Simulation summary

Pt4AuSn (space group P21/m) | SevenNet-l3i5 (machine-learned potential) | bulk modulus B_0: 187 GPa
In8Se3S (space group Cm) | DFT (PBEsol) | bulk modulus B_0: 40 GPa
Mg3Hf2ZrN6 (space group C2/m) | DFT (r2SCAN) | bulk modulus B_0: 199 GPa
Zr5TiGa2C2 (space group Amm2) | SevenNet-l3i5 (machine-learned potential) | bulk modulus B_0: 119 GPa